DFT results

Q: What does r²SCAN give for the 193Ir Mössbauer spectrum of Li2Mg3Ir2Al (P-4m2)?
A: The iridium quadrupole splitting Δ is 0.60 mm/s, the electric field gradient (EFG) Vzz at iridium nuclei is 3.49 ×10²¹ V/m² and the asymmetry parameter η of the Ir EFG tensor is 0.85.

Q: What does r2SCAN with HSE06 band edges give for Si on C's site in C (Fd-3m) (in the growth that favours it most)?
A: The formation energy in the 0 charge state with the Fermi level at the valence band maximum is 5.03 eV.

Q: What does r2SCAN+rVV10 give for Y2AuSb4 (P-4m2)?
A: The electric field gradient (EFG) Vzz at gold nuclei is 5.72 ×10²¹ V/m², the asymmetry parameter η of the Au EFG tensor is 0.00, the absolute value of the nuclear quadrupole coupling constant of gold is 75.6 MHz and the highest ν_NQR(Au) is 37.8 MHz.

Q: What does r2SCAN + spin-orbit coupling give for Rb2FeIF6 (I4/mmm)?
A: The MAE is -0.80 meV per magnetic atom.

Q: What does r²SCAN give for the 197Au Mössbauer resonance in Pd8Au (I4/mmm)?
A: The gold quadrupole splitting Δ is 0.03 mm/s, the electric field gradient (EFG) Vzz at gold nuclei is 0.29 ×10²¹ V/m² and the asymmetry parameter η of the Au EFG tensor is 0.00.

Q: What does r2SCAN + spin-orbit coupling give for V2Fe5 (I4/mmm)?
A: The magnetocrystalline anisotropy energy per unit volume is -1.70 MJ/m³ and the MAE is -0.13 meV per magnetic atom.

Q: What does r²SCAN give for YPt2ZnAl (I-4m2)?
A: The electric field gradient (EFG) Vzz at platinum nuclei is -23.9 ×10²¹ V/m² and the asymmetry parameter η of the Pt EFG tensor is 0.07.

Q: What does r²SCAN give for Ca2PtSn2 (C2/m)?
A: The electric field gradient (EFG) Vzz at platinum nuclei is 17.5 ×10²¹ V/m² and the asymmetry parameter η of the Pt EFG tensor is 0.23.

Task: estimate the r²SCAN result for Al0.8Si0.2O0.36N0.83 on InAlAs2 (remark: a learned potential made the glass; this method failed its lab check).
Answer: ρ (insulator) 3.029 g/cm3 and optical dielectric constant of the insulator 3.804

Task: estimate the r2SCAN shifted to the HSE06 gap result for Li3Sr2IrO6 (P-1).
Answer: real part of the complex refractive index at 589 nm 1.45

Q: What does r2SCAN+rVV10 with HSE06 band edges give for I-42d MgGeAs2(001) on R-3 Ba2BiSbO6(01-12)?
A: The valence-band offset (MgGeAs2 minus Ba2BiSbO6) is 1.32 eV and the conduction-band offset (MgGeAs2 minus Ba2BiSbO6) is 0.24 eV.

Q: What does r2SCAN + spin-orbit coupling give for Bi4SnTe7 (P-3m1) (remark: The undoped crystal's own electrons and holes change the coefficient by 10 μV/K or more up to 10¹⁹ per cm³ at 300 K, up to 10²⁰ at 600 K and up to 10²⁰ at 900 K, and the second set's often at heavier doping and lower temperature too. Those values, of which some even have their sign reversed, hang on the gap, and on giving electrons and holes the same relaxation time. r2SCAN usually makes a gap too narrow. HSE06 gives these bands a gap of 0.06 eV)?
A: The ratio of c-axis electrical conductivity to relaxation time at room temperature without doping is 0.59 ×10¹⁸ per Ω m s, the ratio of c-axis electrical conductivity to relaxation time at 600 K without doping is 1.4 ×10¹⁸ per Ω m s and the ratio of c-axis electrical conductivity to relaxation time at 900 K without doping is 2.3 ×10¹⁸ per Ω m s.

Task: estimate the r2SCAN + spin-orbit coupling result for Fe5Ni2Ir (I4/mmm).
Answer: orbital moment of Ir for c-axis magnetisation 0.090 μ_B and orbital magnetic moment of iridium with spins along the a axis 0.096 μ_B

Q: What does r²SCAN give for La2NiIr (P21/m)?
A: The electric field gradient (EFG) Vzz at iridium nuclei is 15.9 ×10²¹ V/m² and the asymmetry parameter η of the Ir EFG tensor is 0.74.

Q: What does r2SCAN with HSE06 band edges give for Mn_Ge in chalcopyrite CdGeP2 (I-42d)?
A: The transition level ε(0/+1) measured from the VBM is 0.24 eV and the transition level ε(0/+1) measured down from the CBM is 1.43 eV.

Q: What does HSE06 + spin-orbit coupling give for conduction electrons in Ba3InB9O18 (P63/m)?
A: The thermopower at 600 K for a doping level of 1e+21 cm⁻³ is -23 uV/K.